| compound | space group | case | functional | remark | formation energy [eV] |
|---|---|---|---|---|---|
| BaSr2Zn | C2/m, No. 12 | neutral O at an interstitial site, 32-atom host supercell, chemical potentials taken from the elemental phases | hybrid DFT (HSE06) | doubtful: it includes the strain energy of another functional's geometry | -4.89 |
| TaMo3Se6Te2 | Cm, No. 8 | neutral Te monovacancy (next to 1 Mo and 2 Ta), 24-atom host supercell, chemical potentials taken from the elemental phases | r2SCAN+rVV10 | - | 2.05 |
| Ca3Pd2 | R-3, No. 148 | neutral Pd-on-Ca antisite (14-fold site), 30-atom simulation cell, Ca-rich chemical potentials | hybrid DFT (HSE06) | doubtful: it includes the strain energy of another functional's geometry | 1.63 |
| ordered Rh2ZnSn0.5Si0.5 | P4/mmm, No. 123 | neutral Rh monovacancy, 32-atom host supercell, chemical potentials taken from the elemental phases | hybrid DFT (HSE06) | doubtful: it includes the strain energy of another functional's geometry | 1.67 |
| MoCoPt14 | P4/mmm, No. 123 | neutral Co-on-Pt antisite (site 1 of 5), 32-atom host supercell, chemical potentials taken from the elemental phases | DFT (PBEsol) | - | -0.07 |
| W2MoSe2Te4 | P3m1, No. 156 | neutral Mo monovacancy, 36-atom host supercell, chemical potentials taken from the elemental phases | hybrid DFT (HSE06) | doubtful: it includes the strain energy of another functional's geometry | 3.69 |
| HfTa3C2 | P63/mmc, No. 194 | neutral Ta self-interstitial, 48-atom host supercell, chemical potentials taken from the elemental phases | SOGGA | doubtful: it includes the strain energy of another functional's geometry | 5.66 |
| Co2Pt | Pnma, No. 62 | neutral Co-on-Pt antisite, 24-atom simulation cell, Co-rich chemical potentials | MACE-MPA-0 (machine-learned potential) | - | 0.14 |
| Sc3Sb2S | P-3m1, No. 164 | neutral Sb-on-Sc antisite (next to 6 Sb), 24-atom host supercell, chemical potentials taken from the elemental phases | DFT (PBEsol) | - | 3.14 |
| Hf3Sn2Se5Te5 | P1, No. 1 | neutral Se monovacancy (site 2 of 5), 30-atom host supercell, chemical potentials taken from the elemental phases | rVV10 | - | -0.09 |
| Ta4Mo3 | R-3m, No. 166 | neutral Mo-on-Ta antisite (site 2 of 2), 28-atom simulation cell, Mo-rich chemical potentials | DFT (r2SCAN) | - | -0.10 |
| HfCo6As4 | P-6m2, No. 187 | neutral O at an interstitial site, 33-atom host supercell, chemical potentials taken from the elemental phases | DFT (r2SCAN) | doubtful: it includes the strain energy of another functional's geometry | 1.30 |
| Sb2SeTe2 | - | neutral Sb vacancy (next to 2 Se and 4 Te) in a sheet, 20-atom cell, from the pure elements | LAK | doubtful: it includes the strain energy of another functional's geometry | 1.35 |
| ordered Ga0.2Al0.8P0.4As0.6 | R3m, No. 160 | neutral As-on-Ga antisite, 70-atom host supercell, chemical potentials taken from the elemental phases | DFT (r2SCAN) | - | 2.52 |
| AgCu2 | I4/mmm | neutral Cu vacancy, 27-atom cell, Cu-rich | PET-OMat-S (machine-learned potential) | - | 0.70 |
| GaF3 | Cmcm, No. 63 | neutral F monovacancy (site 2 of 4), 24-atom simulation cell, Ga-rich chemical potentials | DFT (PBEsol) | - | 1.89 |
| Ga6AlP5As2 | Cm, No. 8 | neutral As monovacancy (site 1 of 2), 42-atom host supercell, chemical potentials taken from the elemental phases | hybrid DFT (HSE06) | - | 3.83 |
| ordered LaPt2Ge0.5Si1.5 | P-4m2, No. 115 | neutral N at an interstitial site, 30-atom host supercell, chemical potentials taken from the elemental phases | r2SCAN+SOC | doubtful: it includes the strain energy of another functional's geometry | 0.42 |
| SnGePbSi5 | Cm, No. 8 | neutral Sn monovacancy, 32-atom host supercell, chemical potentials taken from the elemental phases | TPSS | doubtful: it includes the strain energy of another functional's geometry | 1.10 |
| LaRu2Ga2B | P4/mmm | neutral Ga vacancy, 24-atom cell, from the pure elements | r2SCAN+D3(BJ) | - | 2.88 |
| CsMgAgS2 | Cmme | neutral S-on-Ag antisite, 30-atom cell, from the pure elements | MACE-MPA-0 (machine-learned potential) | - | 0.35 |
| Mg7Al | I4/mmm | neutral Mg interstitial, 40-atom cell, Al-rich | vdW-DF-cx | doubtful: it includes the strain energy of another functional's geometry | 1.75 |
| Zr6Ti12O | R-3m | neutral Zr vacancy, 38-atom cell, from the pure elements | r2SCAN+SOC | doubtful: it includes the strain energy of another functional's geometry | 2.46 |
| Sc3Ni2In4 | P-6, No. 174 | neutral Ni-on-In antisite (11-fold site), 27-atom host supercell, chemical potentials taken from the elemental phases | DFT-LDA | doubtful: it includes the strain energy of another functional's geometry | 0.76 |
| PtCu3 | C2/m, No. 12 | neutral Cu monovacancy (site 3 of 3), 32-atom simulation cell, Cu-rich chemical potentials | PET-MAD-S 1.6 (machine-learned potential) | - | 1.40 |
| MgZn2O3 | I-4m2, No. 119 | neutral O monovacancy (next to 2 Mg and 2 Zn), 30-atom host supercell, chemical potentials taken from the elemental phases | DFT (r2SCAN) | - | 5.21 |
| ordered InSe0.5S0.5 | P63mc, No. 186 | neutral In monovacancy (site 2 of 4), 48-atom host supercell, chemical potentials taken from the elemental phases | r2SCAN+D3(BJ) | - | 3.30 |
| Ba2AuSi | R3m, No. 160 | neutral Au monovacancy, 28-atom host supercell, chemical potentials taken from the elemental phases | r2SCAN+SOC | doubtful: it includes the strain energy of another functional's geometry | 1.84 |
| Na2Nb2Se3S | P3m1 | neutral S vacancy, 32-atom cell, from the pure elements | DFT (r2SCAN) | - | 4.49 |
| ZrTi3CrC5 | R3m, No. 160 | neutral C monovacancy (site 1 of 5), 40-atom host supercell, chemical potentials taken from the elemental phases | DFT (r2SCAN) | doubtful: the cells may differ in a second way, such as a distortion that only some of them made, so their differences needn't come from the stated change | 0.96 |
| WMo8Pt3 | P2/m, No. 10 | neutral Pt-on-Mo antisite (site 4 of 5), 24-atom host supercell, chemical potentials taken from the elemental phases | DFT (PBEsol) | - | -0.71 |
| ScHf3Ir12 | P4/mmm | neutral He interstitial, 32-atom cell, from the pure elements | DFT (r2SCAN) | - | 4.32 |